Computed values

Within PBE+SOC, LaNi2B2C [No. 139] is found to have an electronic DOS in a window of about ±0.2 eV centered on the Fermi energy of 0.386 states/eV per atom.
Within PBEsol, HfTiNbN3 [No. 107] is found to have an electronic DOS in a window of about ±0.2 eV centered on the Fermi energy of 0.381 states/eV per atom.